Computed values

Cu2CdSnS3Se in Cm / HSE / computed E_gap (HOMO-LUMO) 0.978 eV